{"formula": "Si(110), with one H on each top Si atom, after replacing 9.6 H per nm² by Cl", "case": "removal of one surface atom as SiCl4(g), 1.25 nm² cell", "xc": "r2SCAN+rVV10", "remark": "not checked against measurements; an upper bound", "removal energy (at the easiest site found, with any ligands taken from the surface) [eV]": 3.16}